Task: estimate the DFT-PBEsol result for ordered BaS0.5Se0.5 [P4/mmm, no. 123] (with the lattice vectors of Sr2SSe) (remark: without LO-TO splitting).
Answer: top optical phonon 198 cm⁻¹